First-principles data

In$_{3}$Se$_{4}$ (110) (space group C2/m, #12), slab thickness = 7.6 Å; DFT-PBEsol; density of states within about 0.2 eV of the Fermi level 0.323 states/eV per atom
Na$_{3}$Ca$_{3}$AlP$_{4}$ (space group P6$_{3}$mc, #186), antimony replacing phosphorus (4-fold site), 1 in every 16 substituted; DFT (LDA) (remark: doubtful: it includes the strain energy of another functional's geometry); substitution energy 0.42 eV
HfTiPt$_{2}$Se$_{8}$, niobium replacing platinum (site 1 of 2) in a sheet, 1 in every 4 substituted; DFT (r2SCAN); electron affinity 4.89 eV
La4RuIr (space group Cmmm); WC; density of states within about 0.2 eV of the Fermi level 0.669 states/eV per atom
La$_{2}$Pd$_{4}$Ga$_{3}$Si (space group C222, #21), neutral silicon antisite on the gallium site (4-fold site), 30-atom simulation cell; r2SCAN+rVV10; density of states within about 0.4 eV of the Fermi level 0.536 states/eV per atom
Y$_{3}$Ir$_{2}$Pd (space group C2/m, #12), platinum replacing palladium, 1 in every 4 substituted; hybrid DFT (HSE06); density of states within about 0.4 eV of the Fermi level 0.343 states/eV per atom
Mg$_{5}$Y, (101) thin film, thickness ≈ 13 Å, indexed as {301} in the underlying tetragonal cell, Ag substituted for the outermost Mg; hybrid DFT (HSE06); density of states within about 0.2 eV of the Fermi level 0.519 states/eV per atom
Ga$_{2}$Al (space group P4/mmm, #123); DFT (LDA); volume 17.3 Å³/atom
Sc$_{5}$S$_{7}$ (space group C2/m, #12); hybrid DFT (HSE06); density of states within about 0.4 eV of the Fermi level 0.153 states/eV per atom
SnPtS$_{4}$ (space group P$\bar{3}$m1, #164), selenium replacing sulfur (site 1 of 4), 1 in every 24 substituted; HSE06+D3(BJ); calculated widest gap near the Fermi level 1.171 eV; calculated gap between filled and empty levels 1.171 eV
Sc$_{2}$In$_{2}$GaN$_{5}$ (010) (space group Immm, #71), slab thickness = 4.6 Å; DFT (r2SCAN); surface energy 1.00 J/m2
La2GaTe (space group Cmcm), Al substituting for Ga, 1 in 8; r2SCAN+SOC; density of states within about 0.4 eV of the Fermi level 0.709 states/eV per atom
Cu$_{2}$CdSiS$_{2}$Se$_{2}$ (space group Fmm2, #42), antimony replacing selenium, 1 in every 8 substituted; DFT (r2SCAN); lattice constant a 7.873 Å; lattice constant b 8.001 Å; lattice constant c 10.68 Å; mean distance from the doped site to its 4 nearest neighbours 2.569 Å; change in volume per atom 1.645 %
Hf$_{2}$NbC$_{3}$ (space group P$\bar{3}$m1, #164); hybrid DFT (HSE06) (remark: doubtful: it includes the strain energy of another functional's geometry); formation energy -0.95 eV/atom
AuCu$_{5}$Sn$_{6}$ (11$\bar{2}$0) (space group P$\bar{3}$1m, #162), slab thickness = 7.2 Å; hybrid DFT (HSE06); calculated band gap 0.00 eV
B2 PdCu (space group Pm-3m); PBEsol+SOC; density of states within about 0.4 eV of the Fermi level 1.075 states/eV per atom
In2Ga2S3Se (space group R3m), neutral S-on-In antisite (site 2 of 2), 32-atom cell; r2SCAN+D3(BJ); net spin moment of the cell 1 μB; largest spin moment on one atom 0.385 μB
Ta$_{3}$RhCo$_{8}$ (space group P2/m, #10), vanadium replacing tantalum (next to 12 Co), 1 in every 6 substituted; DFT-PBEsol; density of states within about 0.4 eV of the Fermi level 1.036 states/eV per atom
Fr$_{3}$LuF$_{6}$ (space group I4/m, #87), neutral vacant fluorine site (6-fold site), 30-atom simulation cell; hybrid DFT (HSE06); calculated gap between filled and empty levels 0.000 eV
arsenic selenide, sulfur replacing selenium (3-fold site) in a sheet, 1 in every 27 substituted; DFT-PBEsol; calculated widest gap near the Fermi level 0.687 eV; calculated gap between filled and empty levels 0.687 eV
WMo$_{2}$AlN$_{4}$ (11$\bar{2}$0) (space group P3m1, #156), slab thickness = 4.4 Å; r2SCAN+SOC (remark: doubtful: a missing or small moment may come from starting with too little spin, or none); density of states within about 0.2 eV of the Fermi level 0.245 states/eV per atom
PrCrO4 (space group I41/amd); hybrid DFT (HSE06); largest spin moment on one atom 1.868 μB
Co$_{4}$Pd$_{3}$Pt$_{2}$Ni$_{4}$ (space group Cm, #8); DFT-PBEsol; density of states within about 0.4 eV of the Fermi level 1.213 states/eV per atom; spin polarisation near the Fermi level -61.57 %; largest spin moment on one atom 1.880 μB; energy of mixing from Co4Pt5Ni4 and Co4Pd5Ni4 in the I4/m structure 6.322 meV/atom
Pb$_{2}$Bi$_{2}$S$_{5}$ (space group P$\bar{3}$m1, #164), 2D sheet, 2L; r2SCAN+rVV10; ionization potential 6.29 eV
LaPt4CuGa2 (space group R-3m), Si substituting for Ga, 1 in 8; MS-PBEl (remark: doubtful: it includes the strain energy of another functional's geometry); substitution energy -0.13 eV
HgP$_{2}$ (11$\bar{2}$0) (space group Cm, #8), slab thickness = 8.3 Å; r2SCAN+SOC (remark: doubtful: it includes the strain energy of another functional's geometry); surface energy 0.56 J/m2
CsKZnSn (space group Amm2, #38), neutral cesium antisite on the potassium site, 32-atom simulation cell; DFT (r2SCAN); mean outward shift of the defect site's first shell of neighbours 0.051 Å; largest shift of a host atom 0.287 Å
LaScTi2O6 (space group R3); r2SCAN+rVV10; magnetic moment 0.20 μB/atom
MnSnSe$_{4}$ (space group C2/m, #12), 2D sheet, 2L; rVV10; calculated band gap 0.00 eV
Zn$_{2}$MnNbO$_{6}$ (space group P1, #1); hybrid DFT (HSE06); shear modulus (Hill average) 77.10 GPa; Young's modulus (Hill average) 200.2 GPa; largest spin moment on one atom 3.470 μB; Poisson's ratio (Hill average) 0.298; longitudinal speed of sound in a polycrystal 6.798 km/s; transverse speed of sound in a polycrystal 3.645 km/s
LaPd$_{5}$Al$_{2}$ (space group I4/mmm, #139); PET-MAD-S 1.6 (machine-learned potential); shear modulus (Hill average) 44.72 GPa; Young's modulus (Hill average) 118.9 GPa; elastic constant C11 183.7 GPa; elastic constant C12 84.16 GPa; elastic constant C13 86.48 GPa; elastic constant C33 163.6 GPa
TiMo$_{3}$C$_{2}$N$_{2}$ (space group P3m1, #156); HLE17; density of states within about 0.4 eV of the Fermi level 0.342 states/eV per atom; spin polarisation near the Fermi level -0.07 %; largest spin moment on one atom 0.763 μB